Calculated properties

| Formula | System | Method | Remark | Result |
|---|---|---|---|---|
| the Si adatom on Si/Ti-terminated C54 TiSi2(100) | ideal cut, with a the shortest axis and c the longest | RPBE + transition-state theory with r2SCAN vibrations | the same calculation in r2SCAN missed its lab check on pure metals' adatoms; a lower path may exist; this ideal face wouldn't be stable in equilibrium; the path runs obliquely to this direction | log10 of the defect's own diffusion coefficient in cm²/s at 300 °C (across [0-11]) -11.8 |
| CHC(O)CHCCHC* fragmentation step giving CCHCCHCO* + CH* on an Ru(0001) slab | - | optB88-vdW//rev-vdW-DF2 | the same calculation in rev-vdW-DF2 missed its lab check | activation barrier from the adsorbed reactant 0.30 eV |
| uncovered (111) face of iridium | B atom (in BCl2; bonded to 2 Cl, and to 2 Ir of the surface) of the adsorbed product of the step BCl3 → BCl2* + Cl*, adsorbate coverage of 0.98 per nm² | RPBE ΔSCF on r2SCAN+rVV10 geometries | not checked against measurements; the product may have lower forms | core-level B 1s binding-energy shift (relative to B bonded to 3 Cl in gaseous BCl3, after adding the adsorbate-free surface's work function) -4.40 eV |
| rutile TiO$_2$ supercell (16 formula units) containing 1 oxygen vacancy and 1 Sr substituting for Ti | minimum-energy configuration among those examined, no residual stress, sp. gr. Cm, rutile parent-cell axes (a ≤ b) | GGA-PBEsol | not checked against measurements; the rutile cell is partly reconstructed; the rutile cell can't hold a distortion that may lower it; the cell is polar, so this may be a frozen ferroelectric's response; undoped rutile TiO2 comes out much too soft; includes local shifts around the defects | ionic polarization from formal charges 14.8 μC/cm² |
| a-InGaZnO$_4$ (cooling rate 3 K/ps) | Ga atom (bonded to 4 O at 1.80 to 1.90 Å), quenched sample no. 2, free of defects | r2SCAN with semicore states | such values missed their lab check; a learned potential made the glass | quadrupole coupling C_Q of ⁷¹Ga -16.7 MHz |
| indium zinc oxide (amorphous, 5 In per 1 Zn) | O atom (neighbours In at 2.05 Å (which has 5 O), In at 2.11 Å (6 O), In at 2.12 Å (6 O)), quenched sample no. 1, free of defects | HSE06 ΔSCF on r2SCAN geometries | not checked against measurements; a learned potential made the glass | core-level O 1s binding-energy shift (relative to its element's mean in the defect-free film) -0.11 eV |
| AlMe3 adsorbed on fluorinated monoclinic HfO2(001), with 7.6 bridging F per nm² | molecular adsorption, coverage 0.95 nm⁻² | RPBE-D3//r2SCAN+rVV10 | not checked against measurements; one of several forms of this termination; the surface is metastable, as it has a lower form | adsorption energy (against half a free Al2Me6 molecule) -0.86 eV |
| Si_ad on Ni/Si-terminated L1_2-Ni$_3$Si(111) | ideal truncation of the bulk crystal | GGA-PBEsol | not checked against measurements | effective formation energy (against the bulk, stoichiometric crystal at 300 °C) 1.08 eV |
| SiO$_2$ (amorphous, dried, strained exposed Si, 1.4 free OH/nm²) | reaction GeCl4 → GeCl3* + Cl*, 1.45 nm² slab cell, gas phase at 10 Pa | transition-state theory on HSE06-D3(BJ)//r2SCAN+rVV10 | r2SCAN+rVV10 missed its lab check on sticking probabilities; one patch of a glass that a learned potential made; the slab has a lower form; with estimated vibrations | log10 of the rate constant of the reaction from the adsorbed state in s⁻¹ (250 °C) 5.8 |
| bcc-W ATGB Σ3 (774)/(558) (tilt axis [1-10]) | - | LAK + Landauer transport | the same calculation in r2SCAN missed its lab check | specific resistance 1.72 fΩ m²; mean electron reflection probability 55.6 %; Landauer conductance per area 0.3230 ×10¹⁵ S/m² |
| the gas-phase oxidative addition Pt(CH3)2 + NH3 → PtH(CH3)2(NH2) | - | ωB97X-D3(BJ) | a species has a lower, rearranged form | reaction entropy at 298 K and 1 bar -140.3 J/(mol K); zero-point contribution to the reaction enthalpy 4.4 kJ/mol |
| amorphous Ga-Zn oxide (Ga:Zn = 1:5) | O atom (bonded to 5 Zn; 2.91 Å from the defect) at an O vacancy (charge +2; the missing O was bonded to 4 Zn; nearest metals Zn at 2.1 Å, Zn at 2.3 Å, Zn at 2.3 Å, Zn at 2.4 Å and Zn at 2.9 Å) | LAK on r2SCAN geometries | such values missed their lab check; a learned potential made the glass | quadrupole coupling C_Q of ¹⁷O 2.32 MHz |